When In2CuCrS4 (space group Amm2) is calculated with DFT (LDA), the average DOS within approximately ±0.2 eV of the Fermi level is 0.310 states/eV per atom, the spin polarization P close to the Fermi level is 22.59 % and the largest local spin magnetic moment μ_spin is 3.417 Bohr magnetons.